hafnium zirconate (Pc), yttrium–tantalum defect pair (Y_Zr–Ta_Hf), polar orthorhombic phase, Hf and Zr in alternate (001) planes, charge -1, spin 1/2, about C1 symmetry, nucleus: Zr with 7 O at 2.05 to 2.25 Å, 3.46 Å from the atom with the most spin
functional: DD-PBE0 on HSE06 geometries
remark: not checked against measurements; the sign means little, as η is near 1
⁹¹Zr nuclear quadrupole coupling constant (NQCC): -14.6 MHz

baddeleyite (zirconium(IV) oxide), fluorine–carbon defect pair (F_O–C_O), charge 0, spin 1/2, on the O site with 4 Zr at a mean 2.21 Å and the O site with 3 Zr at a mean 2.09 Å, about C1 symmetry, nucleus: Zr with 5 O at 2.09 to 2.17 Å, 1 F at 2.22 Å and 1 C at 2.24 Å, 2.24 Å from the atom with the most spin
functional: PBEsol on HSE06 geometries
remark: this charge is never the stable one
⁹¹Zr nuclear quadrupole coupling constant (NQCC): -38.2 MHz
local spin population from Voronoi analysis: 0.053 electrons